DFT results

Al (space group Fm-3m), Ni migration by the vacancy mechanism, on Al's site, paired with a vacancy of Al by RPBE on r²SCAN geometries (remark: not checked against measurements) -> E_m (3D) 0.81 eV, highest saddle-point energy for solute jumps, relative to the most stable solute–vacancy pair 0.81 eV, impurity–vacancy binding energy (positive if attractive) -0.05 eV
TiN (space group Fm-3m), Ga migration by the interstitial mechanism by PBEsol on r²SCAN geometries (remark: not checked against measurements) -> E_m (3D) 1.43 eV, solution energy at the highest saddle point, relative to bulk Ga 11.79 eV
diffusion of the pair of substitutional Ni and a vacancy on Si sites in bulk C11b WSi2 by PBEsol (remark: not checked against measurements) -> activation energy for migration 0.54 eV
cubic nickel disilicide (space group Fm-3m, No. 225), Au_i migration by PBEsol on r²SCAN geometries (remark: not checked against measurements) -> E_m (3D) 1.78 eV, solution energy at the highest saddle point, relative to bulk Au 4.99 eV
TaC (space group Fm-3m), Na migration by the interstitial mechanism by PBEsol on r²SCAN geometries (remark: not checked against measurements) -> E_m (3D) 0.93 eV, solution energy at the highest saddle point, relative to bulk Na 12.24 eV
cubic ruthenium aluminide (space group Pm-3m, No. 221), vanadium diffusing by the vacancy mechanism, occupying the Al lattice site, associated with a missing Al atom by r2SCAN (remark: not checked against measurements; a lower, disordered structure isn't counted; a lower path may be missing; activation energies built on it missed their lab check) -> E_m (3D) 3.72 eV, highest saddle-point energy for solute jumps, relative to the most stable solute–vacancy pair 3.72 eV
cubic niobium (space group Im-3m, No. 229), Nb-vacancy-assisted migration of Nb-site Ru, path: the lowest for long-range travel by r2SCAN (remark: a loosely converged saddle; an unconfirmed saddle) -> migration energy barrier 1.70 eV
diffusion of the Cu self-interstitial along the coincidence interface of Al-terminated θ-CuAl2(001) with N-terminated WC-type TaN(0001), 3:15 coincidence cell, rotation angle 15°, TaN strained by 0.1% and -3.7% by RPBE (remark: the same calculation in r2SCAN missed its lab check; an idealized interface) -> energy barrier to migration along [010] 1.08 eV, energy barrier to migration along [-100] 1.08 eV, lowest-direction migration energy relative to bulk 0.48 eV, migration barrier in the easiest direction minus the bulk's, plus the segregation energy -0.66 eV
hexagonal vanadium aluminum carbide (space group P63/mmc, No. 194), W_i migration by PBEsol on r²SCAN geometries (remark: not checked against measurements; a structure wasn't relaxed in its final electronic state) -> E_m in the (001) plane 1.09 eV, E_m (3D), upper bound 4.44 eV, solution energy at the highest saddle point, relative to bulk W 5.87 eV, E_int − E_min, with E_int for the true interstitial and E_min for the lowest-energy form, on a host site 0.34 eV, interstitial migration energy E_m along a path that never takes a substitutional site 0.94 eV
cubic AlSc (space group Pm-3m, No. 221), Ag diffusing by the vacancy mechanism, occupying the Sc lattice site, associated with a missing Sc atom by PBEsol on r²SCAN geometries (remark: not checked against measurements; the whole cell distorts, so it may depend on the cell's size; an upper bound; activation energies built on it missed their lab check) -> E_m (3D) 1.65 eV, highest saddle-point energy for solute jumps, relative to the most stable solute–vacancy pair 1.51 eV
diffusion of the pair of substitutional Ru and a vacancy on Rh sites in bulk CsCl-type RhAl by PBEsol (remark: not checked against measurements) -> activation energy for migration 4.12 eV
NbB2 (space group P6/mmm), Ir migration by the interstitial mechanism by r2SCAN (remark: not checked against measurements; the ideal crystal is unstable in this method) -> E_m in the (001) plane 4.36 eV, E_m (3D), upper bound 4.65 eV, solution energy at the highest saddle point, relative to bulk Ir 10.66 eV, E_int − E_min, with E_int for the true interstitial and E_min for the lowest-energy form, on a host site 4.25 eV, interstitial migration energy E_m along a path that never takes a substitutional site 0.18 eV